Calculated properties

Si(OH)(OtBu)3 adsorbed on α-cristobalite SiO2(101) with 4.9 single silanols per nm², coverage 0.61 per nm², intact
functional: r²SCAN+rVV10
remark: this method missed its lab check
adsorption energy, negative when adsorption is favourable: -1.54 eV